Calculations on Pd₄MoNb [Pmmm] with r²SCAN yield an average interband contribution to Im(ε) in the 800–2500 nm range of 37.
Calculations on bartelkeite (PbFeGe₃O₇(OH)₂·H₂O) with HSE yield a calculated Eg^dir of 3.17 eV and a calculated Eg^SOC of 2.96 eV.
With r²SCAN, we obtain for Sn₅PdLa [P4/mmm] a real part of the relative permittivity at 633 nm of -15 and an imaginary relative permittivity (2nk) at 633 nm of 25.
Calculations on Pb₂BaRb₂S₄ [C2/m] with r2SCAN+rVV10 yield a calculated smallest direct gap including spin–orbit coupling (SOC) of 1.40 eV.
Calculations on PdNi₃ZrHf₂As₄ [Pm] with r²SCAN yield a Vzz(Zr) of -2.79 ×10²¹ V/m², an EFG asymmetry parameter η at the Zr site of 0.70, a magnitude of e²qQ/h at the Zr site of 11.9 MHz and a highest ν_NQR(Zr) of 3.30 MHz.
Calculations on Ta₃YSe₆ [P6₃22] with r²SCAN yield an atomic volume of 22.6 Å3/atom.
With r2SCAN+rVV10, we obtain for CaLa2Se4 [P2/m] an energy separation between the two highest valence bands of 0.06 eV.
Calculations on Mg₄Sc₅ [I4/mmm] with r²SCAN yield a d ln M/d ln V of 1.14 and an incompressibility K of 47.8 GPa.
Calculations on Ga₄Nb₂Hf [I4/mmm] with r²SCAN yield a DOS(EF) (with SOC) of 0.22 per eV per atom.
With r²SCAN, we obtain for CdHfP₂O₈ [C2/m] an electron occupation of the 4d subshell per cadmium atom of 9.9, a centre of gravity of the occupied Cd 4d states with respect to the top of the valence band of -6.31 eV, an electron occupation of the 5d subshell per hafnium atom of 1.7, a centre of gravity of the occupied Hf 5d states with respect to the top of the valence band of -4.42 eV, an electron occupation of the 3p subshell per phosphorus atom of 1.0 and a centre of gravity of the occupied P 3p states with respect to the top of the valence band of -5.23 eV.
With r²SCAN, we obtain for SnRu₄Sc₅ [P4/mmm] a nearest-neighbour bond length d(Sc–Ru) of 2.69 Å and a nearest-neighbour bond length d(Sc–Sn) of 3.10 Å.
With r2SCAN+rVV10, we obtain for La6SnAs2Se3 [C2/m] a Vzz(Sn) of -0.97 ×10²¹ V/m², an EFG asymmetry parameter η at the Sn site of 0.39, a Vzz(As) of 1.39 ×10²¹ V/m², an EFG asymmetry parameter η at the As site of 0.40, a magnitude of e²qQ/h at the As site of 10.5 MHz and a highest ν_NQR(As) of 5.38 MHz.
Calculations on C₇H₈AuBrN₂ [P1̄] with r2SCAN+rVV10 yield an elastic stiffness constant C45 of 1.3 GPa, an elastic stiffness constant C46 of -1.6 GPa and an elastic stiffness constant C56 of 1.4 GPa.
Calculations on UCr₂Cs₂Se₆ [C2/m] with r2SCAN+rVV10 yield a ΔHf of -1.25 eV/atom.
With r²SCAN, we obtain for Pt₃SrGe₂ [P6₃/mmc] a ρλ product along the least favorable axis of 106 ×10⁻¹⁶ Ω m².
Calculations on Sr2NiPdP2 [P-6m2] with r²SCAN yield a rigidity modulus of 39.6 GPa, an E of 102 GPa, a lateral contraction ratio ν of 0.29, a density of 5.29 g cm⁻³, an incompressibility K of 79.9 GPa and a universal anisotropy factor AU of 0.16.
With r2SCAN shifted to the HSE06 gap, we obtain for Y₂NaKF₈ [Pmmm] a static refractive index n(0) of 1.46, an electronic dielectric constant of 2.13, a real refractive index (589 nm) of 1.47, a long-wavelength Δn of 0.010, a refractive-index anisotropy at 589 nm of 0.010 and a νd of 100.
Calculations on V₅S₄ [I4/m] with r²SCAN yield an average interband contribution to Im(ε) in the 800–2500 nm range of 26.
Calculations on Mg₂LaSb₂ [P3̄m1] with r2SCAN+rVV10 yield an electron occupation of the 5p subshell per antimony atom of 4.5 and an occupied Sb 5p band center relative to the Fermi level of -3.42 eV.
With r²SCAN, we obtain for Pt₂Rh₂Mo₃ [P1̄] an unscreened Drude plasma energy of 4.56 eV, a lowest unscreened intraband plasma energy over electric-field directions of 3.80 eV, an energy of the lowest-lying plasmon of 12.51 eV, a localized surface plasmon resonance quality factor −ε1/ε2 at 633 nm of 0.17, a solar energy absorption of an opaque layer of 30 % and a luminous transmittance T_lum for a 10 nm thin film of 10 %.
Calculations on K₅H₃Br₂ [C2/m] with r2SCAN+rVV10 yield a ΔHf of -0.96 eV/atom.
Calculations on Mn₅CoS₈ [F4̄3m] with HSE yield a calculated single-spin-channel band gap of 2.02 eV.
Calculations on Pu₂MnLiO₈ [Cmmm] with r2SCAN+U yield an opposite-spin valence band edge below the VBM of 0.42 eV and a conduction band edge splitting ΔEc between spin channels of 1.38 eV.
Calculations on CdCe₂Rb₃S₆ [C2/m] with HSE yield a size of the largest magnetic moment inside any cerium atomic sphere of 0.63 Bohr magnetons.